First-principles data

When LaRuAl3 (P63/mmc) is calculated with DFT (r2SCAN) (remark: metallic, and in good metals electrons carry most of the heat), the bulk over shear modulus is 1.58, the longitudinal sound speed is 5.71 km/s, the transverse sound speed is 3.35 km/s, the mean sound speed is 3.71 km/s, the Debye temperature is 405 K and the minimum lattice thermal conductivity is 0.93 W/(m K).

When Ca2Pd6Sb (calcium palladium antimonide) (C2/m, no. 12) is calculated with DFT (r2SCAN) (remark: metallic, and in good metals electrons carry most of the heat), the bulk over shear modulus is 3.61, the longitudinal sound speed is 4.24 km/s, the transverse sound speed is 1.91 km/s, the mean sound speed is 2.15 km/s, the Debye temperature is 240 K and the minimum lattice thermal conductivity is 0.63 W/(m K).

We ran DFT (r2SCAN) on the Zr-Ru-Rh-Al compound ZrRuRhAl (F-43m, no. 216) and found that its bulk over shear modulus is 1.92, its longitudinal sound speed is 6.31 km/s, its transverse sound speed is 3.50 km/s, its mean sound speed is 3.90 km/s, its Debye temperature is 466 K and its minimum lattice thermal conductivity is 1.2 W/(m K).

We ran r2SCAN+U on CaCrSiO5 (C2/c, no. 15) and found that its bulk over shear modulus is 1.89, its longitudinal sound speed is 8.07 km/s, its transverse sound speed is 4.50 km/s, its mean sound speed is 5.01 km/s, its Debye temperature is 670 K and its minimum lattice thermal conductivity is 1.9 W/(m K).

When C12H19NO4 (P2_1, no. 4) is calculated with r2SCAN+rVV10, the bulk over shear modulus is 2.54, the longitudinal sound speed is 4.32 km/s, the transverse sound speed is 2.20 km/s, the mean sound speed is 2.46 km/s, the Debye temperature is 364 K and the minimum lattice thermal conductivity is 1.2 W/(m K).

We ran DFT (r2SCAN) on the Mg-Au-Sn compound Mg4Au5Sn (P4/mmm, no. 123) (remark: metallic, and in good metals electrons carry most of the heat) and found that its bulk over shear modulus is 4.65, its longitudinal sound speed is 3.25 km/s, its transverse sound speed is 1.33 km/s, its mean sound speed is 1.51 km/s, its Debye temperature is 170 K and its minimum lattice thermal conductivity is 0.47 W/(m K).

We ran DFT (r2SCAN) on Zr3Ti3NiAs2 (zirconium titanium nickel arsenide) (P-62m, no. 189) (remark: metallic, and in good metals electrons carry most of the heat) and found that its bulk over shear modulus is 1.83, its longitudinal sound speed is 6.06 km/s, its transverse sound speed is 3.41 km/s, its mean sound speed is 3.79 km/s, its Debye temperature is 435 K and its minimum lattice thermal conductivity is 1.1 W/(m K).

When MnMo2F12 (manganese molybdenum fluoride) (P-1, no. 2) is calculated with r2SCAN+U+rVV10, the bulk over shear modulus is 1.58, the longitudinal sound speed is 3.12 km/s, the transverse sound speed is 1.83 km/s, the mean sound speed is 2.03 km/s, the Debye temperature is 254 K and the minimum lattice thermal conductivity is 0.67 W/(m K).

We ran r2SCAN+U on MoO(SO4) (P-1, no. 2) and found that its bulk over shear modulus is 1.37, its longitudinal sound speed is 5.76 km/s, its transverse sound speed is 3.50 km/s, its mean sound speed is 3.87 km/s, its Debye temperature is 496 K and its minimum lattice thermal conductivity is 1.3 W/(m K).

We ran DFT (r2SCAN) on Ti3NiAl3Si2 (P-62m) (remark: metallic, and in good metals electrons carry most of the heat) and found that its bulk over shear modulus is 1.77, its longitudinal sound speed is 7.60 km/s, its transverse sound speed is 4.31 km/s, its mean sound speed is 4.79 km/s, its Debye temperature is 585 K and its minimum lattice thermal conductivity is 1.5 W/(m K).

When MnPt2O6 (manganese platinum oxide) (P-31m, no. 162) is calculated with DFT (r2SCAN), the bulk over shear modulus is 1.88, the longitudinal sound speed is 6.22 km/s, the transverse sound speed is 3.47 km/s, the mean sound speed is 3.86 km/s, the Debye temperature is 532 K and the minimum lattice thermal conductivity is 1.6 W/(m K).

When RbB3O5 (rubidium triborate) (P2_12_12_1, no. 19) is calculated with DFT (r2SCAN), the bulk over shear modulus is 1.33, the longitudinal sound speed is 4.42 km/s, the transverse sound speed is 2.71 km/s, the mean sound speed is 2.99 km/s, the Debye temperature is 381 K and the minimum lattice thermal conductivity is 1.0 W/(m K).

When Ba2FeInO5 (barium iron indium oxide) (Imma, no. 74) is calculated with r2SCAN+U, the bulk over shear modulus is 2.12, the longitudinal sound speed is 5.37 km/s, the transverse sound speed is 2.89 km/s, the mean sound speed is 3.22 km/s, the Debye temperature is 382 K and the minimum lattice thermal conductivity is 0.98 W/(m K).

We ran DFT (r2SCAN) on MgZn2S3 (magnesium zinc sulfide) (Cmc2_1, no. 36) and found that its bulk over shear modulus is 2.49, its longitudinal sound speed is 5.70 km/s, its transverse sound speed is 2.92 km/s, its mean sound speed is 3.27 km/s, its Debye temperature is 355 K and its minimum lattice thermal conductivity is 0.85 W/(m K).

We ran DFT (r2SCAN) on TaNbPdPt (P4mm) (remark: metallic, and in good metals electrons carry most of the heat) and found that its bulk over shear modulus is 3.57, its longitudinal sound speed is 4.62 km/s, its transverse sound speed is 2.09 km/s, its mean sound speed is 2.35 km/s, its Debye temperature is 274 K and its minimum lattice thermal conductivity is 0.75 W/(m K).

When PdPt2Cu (P4/mmm) is calculated with DFT (r2SCAN) (remark: metallic, and in good metals electrons carry most of the heat), the bulk over shear modulus is 3.74, the longitudinal sound speed is 4.29 km/s, the transverse sound speed is 1.90 km/s, the mean sound speed is 2.15 km/s, the Debye temperature is 264 K and the minimum lattice thermal conductivity is 0.77 W/(m K).